Cs₂CaHgSb₂ (Ibam) by r²SCAN+rVV10 -> electron occupation of the 5p subshell per antimony atom 4.6, antimony 5p band centre (filled states only, valence band top at zero) -1.02 eV